DFT results

Ru(acac)2(CO)2 adsorbed on Ru(10-15), acac: acetylacetonate
functional: optB88-vdW//rev-vdW-DF2
remark: the same calculation in rev-vdW-DF2 missed its lab check on binding energies; some starts fell apart, so it may be short-lived
harmonic free energy of adsorption at 10 Pa and 400 °C: -1.15 eV

clean InP(001)-(2×4), heterodimer-terminated, reaction H2Se(g) → SeH* + H* (dissociative adsorption; SeH goes to the In atom and H to the P atom) at the two atoms of one dimer (bare In and bare P), lateral cell size 2.77 nm²
functional: r2SCAN+rVV10
newly formed Se–In bond distance in the final state: 2.56 Å
newly formed H–P bond distance in the final state: 1.42 Å

a layer of atomic O on the Si/Ti-terminated TiSi(210) surface, axes b < c < a, 5.1 O atoms/nm²
functional: BEEF-vdW on rescaled rev-vdW-DF2 geometries
remark: the same calculation in rev-vdW-DF2 missed its lab check on pure metals
reaction energy per O atom for H₂O(g) → O* + H₂(g), negative if exothermic: -1.39 eV

missing Si atom near the interface of SiO₂ with Si(001) (model 3), 0.5 Å into Si from interface 1, 4-fold Si-coordinated site
functional: hybrid DFT (HSE06)
remark: one site in one model; one charge is only metastable; includes a wider rearrangement of the stack; its rebonding leaves an atom further out short of a bond; this method missed its lab check
energy of the 0/-2 charge transition level above the valence-band maximum of silicon: 1.83 eV
energy from the 0/-2 defect level up to the conduction band minimum of silicon: -0.70 eV
E(0/-2) − E_V, with E_V of amorphous SiO₂: 5.25 eV
E_C − E_t (0/-2, a-SiO₂): 2.22 eV
energy of the -1/-2 charge transition level above the valence-band maximum of silicon: 1.75 eV
energy from the -1/-2 defect level up to the conduction band minimum of silicon: -0.62 eV

ZB GaAs, complex formed by antisite Ga on the As sublattice and antisite Ga on the As sublattice (GaAs–GaAs), charge +1, spin 1/2, about Cs symmetry, nucleus: Ga with 4 Ga at 2.56 to 2.91 Å, part of the defect and with the most spin
functional: PBEsol on HSE06 geometries
remark: the ground state is unsure
net spin within the atom's Voronoi cell: 0.186 electrons

CH2N adsorbed on Al/Ru-terminated RuAl(110)
functional: rev-vdW-DF2
remark: this method missed its lab check
E_f [CH₄(g)/NH₃(g)/H₂(g) reference]: 0.55 eV

Ag (Fm-3m), complex formed by a substitutional Cr atom and a lattice vacancy (CrAg–VAg), ground-state configuration along the migration path
functional: DFT (r2SCAN)
remark: a rival form or path lies close; the same calculation in PBEsol missed its lab check
lowest principal elastic dipole moment (positive sign: defect expands the lattice): -4.1 eV
middle principal value of the elastic dipole tensor P_ij (positive = expands the crystal): -4.0 eV
largest principal value of the elastic dipole tensor (positive for lattice expansion): -4.0 eV

amorphous phase of In-Ga-Zn-O with 3:1:2 cation stoichiometry, O atom (bonded to 3 In; 3.82 Å from the defect) at an O vacancy with one H 4.0 Å away (charge -1; as H on metal; the missing O was bonded to 2 In and 2 Zn; the metals nearest to the vacant site are In at 1.3 Å, In at 1.7 Å, In at 2.8 Å, Zn at 3.8 Å and Ga at 3.8 Å)
functional: DFT (r2SCAN)
remark: not checked against measurements; a learned potential made the glass; metals trap two of the electrons, and in HSE06 such forms are almost never as stable as charge +1; without the cell's charged background, about 0.2 eV higher per unit of positive charge; with the core hole its sign may differ
O 1s XPS binding energy shift (initial-state approximation) referenced to the mean of all O sites in the defect-free film: -0.17 eV
defect-induced initial-state shift in the O 1s binding energy of the same atom: 0.08 eV

α-cristobalite SiO₂(101) surface with 2.4 OSi(CH3)3 and 2.4 OH groups per nm², F atom (in C5H5F3O2; bonded to C; one of 3 alike) of reacted trifluoroacetylacetone (enol) (turned into C6H8F3O2 (with CH3 from the slab, on Si)), adsorbed at a surface density of 0.61 × 10¹⁴ per cm²
functional: PBEsol ΔSCF on r2SCAN+rVV10 geometries
remark: not checked against measurements; one of several forms of this termination; other products may be lower
core-level F 1s binding-energy shift (relative to F bonded to C in gaseous Htfac): -1.37 eV

(0001)-oriented β-Si₃N₄ covered by NH₂ and NH species at respective areal densities of 6.0 and 6.0 per nm², etch step (*N)2(*NH)Si(OH) + H2O(g) + NH3(g) → (*N)(*NH)Si(OH)2 + *NH + NH3(g) (H2O breaking the Si-N back bond (to *N), with NH3 as the proton's relay), 1.50 nm² slab model
functional: transition-state theory on r2SCAN+rVV10
remark: this method missed its lab check on barriers
log10 k (k in s⁻¹, reaction from the adsorbed state, 25 °C): -27.0
log10 k (k in s⁻¹, reaction from the adsorbed state, 250 °C): -10.5
log10 k (k in s⁻¹, reaction from the adsorbed state, 600 °C): -1.7

one Al adatom on strained Pt(111) (ε_xx = ε_yy = +1.5%)
functional: transition-state theory on PBEsol
remark: not checked against measurements
jump rate per path along the easiest diffusion direction at 25 °C: 2.2e+08 s⁻¹
jump rate per path along the easiest diffusion direction at 100 °C: 1.7e+09 s⁻¹
jump rate per path along the easiest diffusion direction at 250 °C: 1.6e+10 s⁻¹
jump rate per path along the easiest diffusion direction at 400 °C: 5.8e+10 s⁻¹

2D TaOBrI (NbOI₂ prototype), Br top / I bottom, optimized after seeding polar displacements
functional: DFT-LDA
remark: the same calculation in r2SCAN+rVV10 missed its lab check; it has no polar well
metal off-center displacement along the metal–oxygen chain axis: 0.000 Å

amorphous InGaZnO₄, O atom (bonded to 1 Ga and 2 Zn; to 1 In, 1 Ga and 2 Zn without the defect; 3.21 Å from the defect) at an O vacancy with one H 3.5 Å away (charge -1; as H on metal; the missing O was bonded to 3 In and 1 Zn; the metals nearest to the vacant site are Zn at 1.5 Å, Zn at 1.7 Å, Zn at 1.8 Å, Zn at 2.4 Å and Zn at 3.2 Å)
functional: DFT (r2SCAN)
remark: such values missed their lab check; a learned potential made the glass; metals trap two of the electrons, and in HSE06 such forms are almost never as stable as charge +1; includes a lasting rearrangement of the glass
C_Q (e²qQ/h) of ¹⁷O: -4.06 MHz
quadrupolar asymmetry parameter η_Q: 0.62

HfAl₃ (I4/mmm), complex formed by a N interstitial and an Al-site vacancy (Nᵢ–V(Al)), vacancy on the 4d Al site, in a hole beside the vacant site, D022 structure
functional: PBEsol + defect scattering theory
remark: not checked against measurements
direction-averaged residual resistivity per atomic percent in the dilute limit: 25.6 μΩ cm per at.%

amorphous Ga-Zn oxide (Ga:Zn = 2:1), O atom (neighbours Ga at 1.84 Å (which has 4 O), Ga at 1.90 Å (4 O), Ga at 1.93 Å (4 O); 2.56 Å from the defect) at an O vacancy holding one H (charge +1; as H on metal; the missing O was bonded to 2 Ga and 1 Zn; nearest metals Ga at 1.9 Å, Zn at 2.0 Å, Ga at 2.5 Å, Ga at 2.5 Å and Zn at 3.5 Å)
functional: HSE06 ΔSCF on r2SCAN geometries
remark: not checked against measurements; a learned potential made the glass; includes a lasting rearrangement of the glass; without the cell's charged background, about 0.2 eV higher per unit of positive charge
O 1s binding energy relative to the average for oxygen in the defect-free film: 1.03 eV

Ta,N-codoped polar orthorhombic Hf₀.₅Zr₀.₅O₂ (Pca2₁) with Ta on 12.5% of cation sites and N on 6.25% of anion sites, zero stress, single Hf₁₄Zr₁₄Ta₄O₆₀N₄ SQS, single domain, axis 1 ∥ long axis, axis 3 ∥ P (fluorite reference)
functional: DFT-LDA
remark: not checked against measurements
stiffness tensor element c11: 426 GPa
stiffness tensor element c22: 418 GPa
stiffness tensor element c33: 410 GPa
stiffness tensor element c23: 145 GPa
stiffness tensor element c13: 136 GPa
stiffness tensor element c12: 170 GPa